Mn4Al3Si (P4/mmm), under biaxial strain of +2.25% in the (001) plane, other dimensions fixed
functional: DFT (PBEsol)
near-Fermi-level density of states (DOS, window half-width ≈ 0.2 eV): 0.832 states/eV per atom
spin polarisation of the electronic states near the Fermi level: -68.51 %
largest on-site spin moment: 2.026 Bohr magnetons
strain energy: 13.16 meV/atom
mean in-plane stress σ_∥ (positive = tensile): 7.522 GPa

TiRh3 (Pm-3m), uniaxial strain ∥ [001]: -3%
functional: optB88-vdW
near-Fermi-level density of states (DOS, window half-width ≈ 0.2 eV): 0.962 states/eV per atom
mean Fermi speed: 3.937 10⁵ m/s
strain energy: 10.01 meV/atom
uniaxial tensile stress (negative in compression): -7.386 GPa

TiAu (P4/mmm)
functional: N12
near-Fermi-level density of states (DOS, window half-width ≈ 0.2 eV): 1.262 states/eV per atom
mean Fermi speed: 4.073 10⁵ m/s
direction-averaged Drude plasma frequency: 6.411 eV
ħω_p,ab: 6.767 eV
free-carrier plasma energy in the c direction: 5.632 eV
bulk resistivity × MFP, directional mean: 5.643 10⁻¹⁶ Ω m²

Ti3Sn (Pm-3m)
functional: r2SCAN+SOC
near-Fermi-level density of states (DOS, window half-width ≈ 0.2 eV): 1.269 states/eV per atom
mean Fermi speed: 2.121 10⁵ m/s

ZnCu6Si (P-6m2)
functional: r2SCAN meta-GGA
near-Fermi-level density of states (DOS, window half-width ≈ 0.2 eV): 0.281 states/eV per atom

LaFe2Ge2 (I4/mmm), +1.6% uniaxial strain along [100]
functional: DFT (PBEsol)
near-Fermi-level density of states (DOS, window half-width ≈ 0.2 eV): 0.789 states/eV per atom
strain energy: 1.814 meV/atom
uniaxial tensile stress (negative in compression): 2.401 GPa

Sb3Al2N5 (I-4m2)
functional: TASK
near-Fermi-level density of states (DOS, window half-width ≈ 0.2 eV): 0.167 states/eV per atom

Cd3SeC3 (P-6m2), on the lattice of Ca3SeC3
functional: vdW-DF3-opt2
near-Fermi-level density of states (DOS, window half-width ≈ 0.2 eV): 0.471 states/eV per atom

Ti2PtS2Se4 (P3m1), constrained to the Sn2PtS2Se4 lattice
functional: rVV10
near-Fermi-level density of states (DOS, window half-width ≈ 0.2 eV): 0.514 states/eV per atom

C15 ZrCo2 (Fd-3m), +1.6% uniaxial strain along [001]
functional: DFT (PBEsol)
near-Fermi-level density of states (DOS, window half-width ≈ 0.2 eV): 1.248 states/eV per atom
direction-averaged Drude plasma frequency: 3.838 eV
ħω_p,ab: 3.816 eV
free-carrier plasma energy in the c direction: 3.882 eV
bulk resistivity × MFP, directional mean: 8.366 10⁻¹⁶ Ω m²
ρ_0λ within the basal plane: 8.493 10⁻¹⁶ Ω m²

PdCu2Al3 (P4/mmm)
functional: r2SCAN+rVV10
near-Fermi-level density of states (DOS, window half-width ≈ 0.2 eV): 0.205 states/eV per atom

ScRuNiAl (F-43m)
functional: DFT (PBEsol)
near-Fermi-level density of states (DOS, window half-width ≈ 0.2 eV): 0.268 states/eV per atom
mean Fermi speed: 3.557 10⁵ m/s
Voigt–Reuss–Hill shear modulus: 82.90 GPa
E_Hill: 213.1 GPa
elastic stiffness coefficient c11: 271.4 GPa
elastic stiffness coefficient c12: 112.5 GPa